Calculated properties

PBE gives NbRu$_{2}$Al (space group P4/mmm) an E$_{form}$ of -0.6 eV per atom.